| Compound | System | Method | C–H bond length [angstrom] | Bond distance R(C–C) [angstrom] | Height h above the top non-H atom of the adsorbate-free slab [angstrom] |
|---|---|---|---|---|---|
| pristine MgO(100) | C atom (bonded to 3 H and C; one of 4 alike) of intact adsorbed SiH3(NiPr2), surface concentration Γ = 0.71 nm⁻² | r2SCAN+rVV10 | 1.09 | 1.53 | 4.5 |